Li₂CeP₂ (0001)/RbTbSe₂ (0001) heterojunction
functional: r2SCAN+rVV10 with HSE06 band edges
remark: 4f levels left out
valence offset (film less substrate): -0.766 eV
conduction offset (film less substrate): -1.87 eV

Tm–InAlP₂ (001) interface
functional: r2SCAN with HSE06 band edges
remark: this method failed a lab check: a barrier's change between two contacts on one III–V crystal; this method failed a lab check: a barrier's change between two nitrides or other such compounds on Si or Ge; 4f levels left out
electron barrier: 0.486 eV
hole barrier: 1.75 eV

Mg₂Ga₂S₅ bilayer
functional: r2SCAN+rVV10
normal stiffness: 43.5 GPa/nm
shear stiffness: 12.7 GPa/nm
gap between the layers' outermost nuclei: 3.18 Å

film of VN (100) on Si (100)
functional: r2SCAN+rVV10
shortest distance across: 1.79 Å
interface dipole: -1.09 eV

film of cubic NbN (100) on BPO₄ (100)
functional: r2SCAN+rVV10 with HSE06 band edges
remark: this method failed a lab check: a barrier's change between two metals on one substrate
electron barrier: 3.15 eV
hole barrier: 6.49 eV

GaP (100)/TiO₂ (112) [I4₁/amd] heterojunction
functional: r2SCAN+rVV10 with HSE06 band edges
valence offset (film less substrate): 2.57 eV
conduction offset (film less substrate): 1.19 eV

bilayer with CF on top of TiNBr
functional: r2SCAN+rVV10 with HSE06 band edges
electron barrier from the lower sheet into the upper: 1.23 eV

Rh2Si (Pnma)
functional: r²SCAN
net moment: 0.00 μB per atom

bilayer with GeS on top of PtSSe
functional: r2SCAN+rVV10 with HSE06 band edges
electron barrier from the lower sheet into the upper: 0.712 eV

Pm-3m HfIr3(110) on Cm ScAl3N4(010) [wurtzite (11-20)]
functional: r2SCAN+rVV10
remark: this method failed a lab check: work of separation
work of separation: 2.57 J/m²

Pd (111)/ML WSe₂
functional: r2SCAN+rVV10 with HSE06 band edges
remark: this method failed a lab check: a barrier's change between two contacts, against spectra
electron barrier: 1.13 eV
hole barrier: 0.622 eV

Fd-3m CoCr2O4(100) on Fd-3m Ge(100)
functional: r2SCAN+rVV10 with HSE06 band edges
valence offset (film less substrate): -2.18 eV
conduction offset (film less substrate): 1.00 eV

film of Ir₄Si₅ (100) on tetragonal MoO₂ (100), lattice match 2
functional: r2SCAN+rVV10
work of separation: 1.49 J/m²
shortest distance across: 1.64 Å
contact potential: -1.57 eV

CoGa–InP (001) interface
functional: r2SCAN with HSE06 band edges
remark: this method failed a lab check: a barrier's change between two contacts on one III–V crystal; this method failed a lab check: a barrier's change between two nitrides or other such compounds on Si or Ge
electron barrier: 0.392 eV
hole barrier: 0.944 eV

Cd0.125Zn0.875O/Mg0.1875Zn0.8125O on GaN(0001)
functional: HSE06+SOC
remark: this method failed a lab check: barrier for holes
hole barrier from the first layer into the second: 0.173 eV

film of Ti (0001) on monoclinic HfZrO₄ (001) [ferroelectric hafnia (100)], lattice match 3
functional: r2SCAN+rVV10
remark: this method failed a lab check: work of separation
work of separation: 3.37 J/m²